Bi2 Pd4 Sr1 [I4/mcm] was studied in PET-OMat-S (machine-learned potential), where its arithmetic mean of the Voigt and Reuss shear moduli equals 13.31 GPa, its VRH Young's modulus equals 37.84 GPa, its C11 equals 101.0 GPa, its C12 equals 60.42 GPa, its C13 equals 72.55 GPa and its C33 equals 118.6 GPa.

A (100)-oriented surface of shcherbinaite (V2O5) (7.1 Å thick film) was studied in LDA, where its CBM depth below vacuum equals 5.9 eV. In experiments on V2O5 (Pmmn), the electron affinity is 6.46 eV.

Pt2 W1 [P6/mmm] was studied in r²SCAN, where its average volume per atom equals 15 Å³/atom.

Within PBEsol+DMFT, Al1 As1 C2 Mn4(11-20) surface [P-6m2] (5.8 Å thick film) is found to have a calculated band gap of 0.0 eV.

Within r2SCAN+rVV10, a substitutional antimony impurity at the zirconium site in S3 Tl2 Zr1 [P21/m] (substitution level 1/4) is found to have a ΔE_sub of 5.1 eV.

A substitutional mercury impurity at the aluminum site (site 1 of 2) in Al3 N8 Sc5 [P2/m] (substitution level 1/6) was studied in r2SCAN+rVV10 (remark: doubtful: the moment doesn't fit the electron count, so bands are partly filled on this k-mesh), where its total spin moment per cell equals 0.875 μ_B and its maximum atom-resolved spin moment equals 0.177 μ_B.

Within SG4, a substitutional arsenic impurity at the iridium site in L12 VIr3 (substitution level 1/24) (remark: doubtful: it includes the strain energy of another functional's geometry) is found to have a ΔE_sub of 1.3 eV.

A neutral yttrium self-interstitial in Cl6 In2 Rb1 Y1 [R3] (simulation box of 30 atoms) was studied in r²SCAN, where its total spin moment per cell equals 0.998 μ_B and its maximum atom-resolved spin moment equals 0.193 μ_B.

Ca1 Sr4 Te5 [I4/mmm] was studied in GGA-PBEsol (remark: without LO-TO splitting), where its highest optical phonon frequency at Γ equals 173 cm⁻¹.

A neutral gallium antisite on the rhodium site (next to 4 Ga and 8 Rh) in Cr1 Ga1 Rh6 [P4/mmm] (simulation box of 32 atoms) was studied in r²SCAN, where its mean outward relaxation of the nearest neighbours around the defect equals 0.009 Å and its max. displacement of host atoms equals 0.095 Å.

Au2 Cu5 Pd4(001) surface [C2/m] (11.6 Å thick film) was studied in r²SCAN, where its DOS within ~0.2 eV of EF equals 0.334 states/eV per atom.

In1 Lu2 Ni2(100) surface [P4/mbm] (10.8 Å thick film) was studied in optPBE-vdW, where its E_vac − EF equals 3.4 eV.

Within LDA, a substitutional silicon impurity at the boron site in B1 Ca2 F1 N2 [Pnma] (substitution level 1/8) (remark: doubtful: it includes the strain energy of another functional's geometry) is found to have a ΔE_sub of 3.0 eV.

As4 Be1 Mg1 Pb1 Sn1 [I-4] was studied in r²SCAN, where its K0 equals 57 GPa.

Co3 Cu1(11-20) surface [R-3m] (7.4 Å thick film) was studied in HISS (remark: doubtful: the cells may be in different spin or electronic states, so their differences needn't come from the stated change), where its E_vac − EF equals 4.3 eV.

Br1 Cl2 Rb1 Sr1(100) surface [P4/mbm] (11.4 Å thick film) was studied in sX-LDA, where its calculated min. direct gap equals 5.077 eV.

Within GGA-PBEsol, a substitutional tin impurity at the indium site (site 3 of 5) in Ga2 In5 P7 [P1] (substitution level 1/10) (remark: doubtful) is found to have a ΔE_sub of 1.0 eV.

Within GGA-PBEsol, Ag1 Ba2 Pb2 Zn1 [C2/m] is found to have an average distance from Zn to its 3 nearest neighbors of 2.722 Å and an average distance from Ag to its 3 nearest neighbors of 2.815 Å.

Within r2SCAN+D3(BJ), a substitutional chlorine impurity at the sulfur site (site 2 of 3) in S3 Se1 V1 W1 [Imm2] (substitution level 1/12) is found to have a unit cell dimension a of 3.198 Å, a cell parameter along the b axis of 24.93 Å, a lattice constant c of 5.536 Å, a mean dopant-site bond length (CN = 3) of 2.432 Å and a volume change per atom of -0.046 %.

Within r2SCAN+rVV10, Ag2 Cl3 Na1(100) surface [I4/mmm] (7.8 Å thick film) is found to have a CBM depth below vacuum of 3.5 eV.

Cl6 Li1 Rb2 Ti1(10-10) surface [P-3m1] (6.0 Å thick film) was studied in GGA-PBEsol, where its E_vac − EF equals 3.3 eV.

Within PET-OMat-S (machine-learned potential), a neutral P vacancy (site 1 of 3) in In6P5As [Pmm2] (24-atom cell, from the pure elements) is found to have an energy of formation of 2.2 eV.

The neutral tantalum vacancy in Al4 Sc1 Ta1 [F-43m] (simulation box of 24 atoms) was studied in HSE (remark: doubtful), where its DOS within ~0.4 eV of EF equals 0.178 states/eV per atom.

Within MS0, Ag2 O4 Si1 Zn1(100) surface [I-4] (12.4 Å thick film) (remark: doubtful: it includes the strain energy of another functional's geometry) is found to have a surface formation energy of 0.8 J/m².

Within SevenNet-0 (machine-learned potential), a neutral oxygen self-interstitial in Ca1 Ir1 O8 Ti2 [Cmmm] (24-atom supercell, referenced to the pure elements) (remark: doubtful) is found to have an energy of formation of 0.6 eV.

A substitutional rhenium impurity at the yttrium site in 2H-YCuO2 (substitution level 1/8) was studied in HSE (remark: doubtful), where its calculated widest gap in the density of states around EF equals 1.240 eV. As measured, undoped YCuO2 (phase not stated) has an optical gap of 3.5 eV.

Within r²SCAN, the neutral germanium vacancy (site 2 of 4) in Ge2 Sn3 [C2] (30-atom supercell, Ge-rich conditions) is found to have an energy of formation of 1.9 eV.

Within r²SCAN, Cd2 Mg1 S2 Te2 Zn1 [Cmm2] is found to have an electron effective mass of 0.16 mₑ.

Within LDA, the neutral aluminum vacancy in Al1 F5 K1 Rb1 [Pmmm] (32-atom supercell, referenced to the pure elements) (remark: doubtful: it includes the strain energy of another functional's geometry) is found to have an energy of formation of 18.0 eV.

Within LDA, a neutral germanium antisite on the cobalt site (6-fold site) in Co7 Ge3 Si3 Ti4 [R3m] (simulation box of 34 atoms) is found to have a DOS within ~0.4 eV of EF of 0.811 states/eV per atom.

The neutral tellurium vacancy (site 7 of 7) in Cd6 Te7 Zn1 [R3m] (simulation box of 42 atoms) was studied in HSE, where its calculated widest gap in the density of states around EF equals 1.535 eV and its calculated occupied-unoccupied gap equals 1.535 eV.

Within r2SCAN+rVV10+SOC, Cd1 Hg1 Mg1 S3(010) surface [Imm2] (8.2 Å thick film) (remark: doubtful: it includes the strain energy of another functional's geometry) is found to have a surface formation energy of 0.5 J/m².